{"formula": "CsGdHgTe3 (cesium gadolinium mercury telluride)", "sg": "Cmcm", "xc": "r²SCAN+rVV10 shifted to the HSE06 gap", "index of refraction along a at a wavelength of 589 nm": 3.15, "refractive index nb at 589 nm": 2.92, "refractive index at 589 nm for light polarized along c": 3.35}
{"formula": "AgCuIn2Te2Se2", "sg": "C2", "xc": "r²SCAN+rVV10 shifted to the HSE06 gap", "refractive index nb at 589 nm": 3.44, "index of refraction along a at a wavelength of 589 nm": 3.45, "refractive index n for 589 nm light polarised normal to (001)": 3.56}
{"formula": "Sr2GeSe4", "sg": "Ama2", "xc": "r²SCAN+rVV10 shifted to the HSE06 gap", "index of refraction along a at a wavelength of 589 nm": 2.52, "refractive index nb at 589 nm": 2.48, "refractive index at 589 nm for light polarized along c": 2.56}
{"formula": "Mn2TiV3(PO4)6", "sg": "P1", "xc": "r²SCAN+U shifted to the HSE06 gap", "refractive index at 42° from [001] at a wavelength of 589 nm": 1.74, "refractive index at 49° from [001] at a wavelength of 589 nm": 1.83, "refractive index at 589 nm for light polarized at 32° to b": 1.87}
{"formula": "K2TlNpO5 (potassium thallium neptunium oxide)", "sg": "Immm", "xc": "r²SCAN shifted to the HSE06 gap + spin-orbit coupling", "index of refraction along a at a wavelength of 589 nm": 2.08, "refractive index nb at 589 nm": 2.11, "refractive index at 589 nm for light polarized along c": 2.02}
{"formula": "PbPdF4 (lead palladium fluoride)", "sg": "I4/mcm", "xc": "r²SCAN shifted to the HSE06 gap", "ordinary refractive index at 589 nm": 1.80, "refractive index at 589 nm for light polarized along c": 1.86}
{"formula": "C6H4Cl2N2NiS", "sg": "Pmma", "xc": "r²SCAN+rVV10 shifted to the HSE06 gap", "index of refraction along a at a wavelength of 589 nm": 2.15, "refractive index nb at 589 nm": 1.78, "refractive index at 589 nm for light polarized along c": 2.38}
{"formula": "K3PrBi2Se6 (potassium praseodymium bismuth selenide)", "sg": "C2/m", "xc": "r²SCAN+rVV10 shifted to the HSE06 gap", "refractive index n for 589 nm light polarised normal to (001)": 2.78, "refractive index nb at 589 nm": 3.16, "index of refraction along a at a wavelength of 589 nm": 3.16}
{"formula": "TaVBr6", "sg": "P-31m", "xc": "r²SCAN+U+rVV10 shifted to the HSE06 gap", "ordinary refractive index at 589 nm": 2.17, "refractive index at 589 nm for light polarized along c": 2.66}
{"formula": "C22H12N2O2S", "sg": "P-1", "xc": "r²SCAN+rVV10 shifted to the HSE06 gap", "principal refractive index at 589 nm (18° from a)": 1.89, "refractive index at 589 nm for light polarized at 25° to b": 2.86, "refractive index at 34° from [001] at a wavelength of 589 nm": 3.73}
{"formula": "Pd2OF2", "sg": "I41/amd", "xc": "r²SCAN shifted to the HSE06 gap", "ordinary refractive index at 589 nm": 2.04, "refractive index at 589 nm for light polarized along c": 2.36}
{"formula": "BaPb4Cl10", "sg": "R-3m", "xc": "r²SCAN+rVV10 shifted to the HSE06 gap", "ordinary refractive index at 589 nm": 2.07, "refractive index at 589 nm for light polarized along c": 2.08}
{"formula": "Rb2UTe2Se", "sg": "C2/m", "xc": "r²SCAN+rVV10 shifted to the HSE06 gap", "refractive index nb at 589 nm": 1.75, "refractive index n for 589 nm light polarised normal to (001)": 2.27, "index of refraction along a at a wavelength of 589 nm": 6.41}
{"formula": "La3WN5", "sg": "I4/mcm", "xc": "r²SCAN shifted to the HSE06 gap", "ordinary refractive index at 589 nm": 3.07, "refractive index at 589 nm for light polarized along c": 3.20}
{"formula": "InRhBr6 (indium rhodium bromide)", "sg": "C2", "xc": "r²SCAN+rVV10 shifted to the HSE06 gap", "refractive index at 589 nm nearly normal to the ab plane": 2.25, "principal refractive index at 589 nm (9° from a)": 2.34, "refractive index nb at 589 nm": 2.34}
{"formula": "LuAl(BO3)2", "sg": "R-3", "xc": "r²SCAN shifted to the HSE06 gap", "ordinary refractive index at 589 nm": 1.78, "refractive index at 589 nm for light polarized along c": 1.73}